Computed values

CdPbO$_2$ [P2$_1$/m] was studied in HSE06, where its calculated E$_g$^dir equals 1.865 eV.